Simulation summary

Calculations on sinoite (disilicon dinitride oxide) (+3% strain along [010], no Poisson relaxation) with DFT (PBEsol) yield a ⟨dNN⟩ of 1.675 Å, a shortest center-to-vertex distance in the Si coordination polyhedron of 1.637 Å and a largest Si–ligand distance in the first coordination shell of 1.751 Å.
Calculations on TiSiC2 (space group P-4m2, tetragonal) (-3% biaxial (110) strain at constant perpendicular cell length) with DFT (PBEsol) yield a ⟨dNN⟩ of 1.899 Å, a shortest center-to-vertex distance in the Si coordination polyhedron of 1.859 Å and a largest Si–ligand distance in the first coordination shell of 1.883 Å.
Calculations on PbAlGeH (space group P3m1, trigonal) (fixed BaAlGeH cell) with DFT (PBEsol) yield a ⟨dNN⟩ of 2.166 Å and an average distance from the Pb site to its 3 nearest neighbors of 2.613 Å.
With DFT (PBEsol), we obtain for YAu (space group Pm-3m, cubic) (fixed LuAu cell) a ⟨dNN⟩ of 3.012 Å and an average distance from the Y site to its 8 nearest neighbors of 3.012 Å.
With DFT (PBEsol), we obtain for magnesium bismuthide (space group P-3m1, trigonal) (fixed Mg3Sb2 cell) a ⟨dNN⟩ of 2.899 Å and an average distance from the Bi site to its 7 nearest neighbors of 2.957 Å.
With DFT (PBEsol), we obtain for ScCuAs2 (space group P4/nmm, tetragonal) (fixed YCuAs2 cell) a ⟨dNN⟩ of 2.672 Å and an average distance from the Sc site to its 12 nearest neighbors of 3.035 Å.
Calculations on LaAg (space group Pm-3m, cubic) (fixed LaZn cell) with DFT (PBEsol) yield a ⟨dNN⟩ of 3.194 Å and an average distance from the Ag site to its 8 nearest neighbors of 3.194 Å.
Calculations on In2AlN3 (space group P-3m1) (+1.5% shear strain between [0001] and [11-20]) with DFT (PBEsol) yield a ⟨dNN⟩ of 2.187 Å, a shortest center-to-vertex distance in the N coordination polyhedron of 2.112 Å and a largest N–ligand distance in the first coordination shell of 2.322 Å.
With DFT (PBEsol), we obtain for Au3Pd (space group Pm-3m, cubic) (fixed Au3Cu cell) a ⟨dNN⟩ of 2.810 Å and an average distance from the Pd site to its 12 nearest neighbors of 2.810 Å.
Calculations on LiPt3 (space group Pm-3m, cubic) (fixed LiAu3 cell) with DFT (PBEsol) yield a ⟨dNN⟩ of 2.817 Å and an average distance from the Pt site to its 12 nearest neighbors of 2.817 Å.
Calculations on InAl2N3 (space group I-4m2, tetragonal) (fixed GaAl2N3 cell) with DFT (PBEsol) yield a ⟨dNN⟩ of 1.879 Å and an average distance from the In site to its 4 nearest neighbors of 2.063 Å.
With DFT (PBEsol), we obtain for NaAu (space group Fd-3m) (on the lattice of NaIn) a ⟨dNN⟩ of 3.166 Å and an average distance from the Au site to its 8 nearest neighbors of 3.166 Å.